r2SCAN+rVV10 gives Sb₇Sn in Pm an average QTAIM atomic volume of Sn of 27.6 Å^3 and an average QTAIM atomic volume of Sb of 30.9 Å^3.